Simulation summary

PET-OMAD-S (machine-learned potential) run on TiHf3C2N2 in P4mm finished: V/N = 11.4 Å3/atom